First-principles data

We ran r²SCAN+rVV10 on the (001) surface plane of YSb$_3$Se$_6$ (P2$_1$/m, No. 11) and found that its ionization potential is 5.54 eV. When La$_7$Co$_2$In$_3$ (Cmmm, No. 65) is calculated with r2SCAN, the bulk modulus is 44 GPa. When the (210) surface plane of Nb$_2$Sn (P4$_2$/mnm, No. 136) is calculated with r2SCAN, the surface energy is 1.46 J/m². When KBeAsO$_4$ (I$\bar{4}$, No. 82) is calculated with r2SCAN, the shear modulus is 23 GPa and the Young's modulus is 63 GPa.